We ran PBE on Al2PAs in P3m1, #156 and found that its length of lattice vector a is 3.967 Å, its lattice parameter c is 6.519 Å, its crystal density is 2.988 g/cc, its average nearest-neighbor distance ⟨d_NN⟩ is 2.414 Å and its shortest nearest-neighbor distance is 2.396 Å.

When CdZnBe6O8 in Imm2, #44 is calculated with PBEsol, the cell volume per atom is 8.9 Å³ per atom.

When the (11-20) surface of Al2CTe in R3m (12.7 Å film) is calculated with PBE+D3(BJ), the ionization potential is 4.45 eV.

When a P_O center (next to 2 Ti) in NbTiBa2O6 in Cmmm, #65 (1 in 18) is calculated with r2SCAN+D3(BJ) (remark: doubtful: it includes the strain energy of another functional's geometry), the substitution energy is 6.18 eV.

We ran HSE06 on Ga2AsSb(11-20) surface in P3m1, #156 (8.5 Å film) and found that its ionization potential is 5.30 eV.

We ran HSE06@PBE on zinc-blende aluminum arsenide(110) surface (10.1 Å film) and found that its E_vac − E_CBM is 4.30 eV. In the lab, AlAs (F-43m) shows an electron affinity of 3.5 eV (300 K).

When Pd3Ni2MnGe3 in Amm2, #38 is calculated with r2SCAN, the net spin moment is 0.45 Bohr magnetons per atom.

We ran HSE06@PBE on a (100)-oriented surface of hafnium germanate (HfGeO4) in Cmmm, #65 (6.5 Å film) and found that its E_vac − E_CBM is 5.89 eV.

We ran HSE06@PBE on Ge3STe2(010) surface in Cm, #8 (8.1 Å film) and found that its E_vac − E_CBM is 3.84 eV.

When a neutral Cd-on-Zn antisite in Cd2HgZnS4 in P3m1 (32-atom cell, from the pure elements) is calculated with SevenNet-l3i5 (machine-learned potential), the formation energy E_f is 0.12 eV.

We ran PBEsol on Ag2Li3 in P4/mmm, #123 and found that its cell volume per atom is 15.8 Å³ per atom.

We ran PET-OMAD-S (machine-learned potential) on NiPdGe(100) surface in P4/nmm, #129 (3.6 Å film) and found that its surface energy per unit area is 1.63 J/m2.

We ran r2SCAN on GaIrLi2(110) surface in F-43m, #216 (8.4 Å film) (remark: doubtful: it includes the strain energy of another functional's geometry) and found that its surface energy per unit area is 1.15 J/m2.

We ran PBEsol on the (100) surface of BiInO3 in Pnma (9.1 Å film) and found that its E_vac − E_CBM is 4.22 eV.

We ran r2SCAN on Mo2WTa3(010) surface in Amm2, #38 (6.4 Å film) and found that its surface energy per unit area is 3.57 J/m2.

We ran PET-OMat-S (machine-learned potential) on a Ta_Nb× center in NbTa2C3 in P-3m1, #164 (24-atom cell, from the pure elements) and found that its formation energy E_f is -0.21 eV.

When Sn2Cs2Cl3Br3 in Amm2, #38 is calculated with LDA, the electron band mass is 0.19 m₀.

When the (001) surface of beta-MoGe2 in I4/mmm (4.1 Å film) is calculated with PBE+rVV10L (remark: doubtful: it includes the strain energy of another functional's geometry), the surface energy per unit area is 1.62 J/m2.

We ran PBEsol on a Rh_P× center in antifluorite dirhodium phosphide (24-atom cell) and found that its average outward breathing displacement of the defect's nearest neighbours is 0.104 Å and its greatest distance moved by any host atom is 0.104 Å.

When rock-salt tantalum carbide(110) surface in Fm-3m, #225 (7.9 Å film) is calculated with PBE, the near-Fermi-level density of states (DOS, window half-width ≈ 0.2 eV) is 0.477 states/eV per atom.

We ran PBE on a 2D slab of ZrSeTe in P3m1, #156 (2 layers) and found that its near-Fermi-level density of states (DOS, window half-width ≈ 0.2 eV) is 0.243 states/eV per atom.

When GaTeCl in Pnnm, #58 is calculated with HSE06@PBE, the calculated band gap is 2.86 eV.

When the (100) surface of IrO2 in P42/mnm (6.8 Å film) is calculated with PBEsol, the near-Fermi-level density of states (DOS, window half-width ≈ 0.2 eV) is 0.809 states/eV per atom.

We ran PBE on TaV3Zr4C4N4 in P3m1 and found that its near-Fermi-level density of states (DOS, window half-width ≈ 0.4 eV) is 0.633 states/eV per atom, its spin polarization P close to the Fermi level is 1.04 % and its largest local spin magnetic moment μ_spin is 0.345 μB.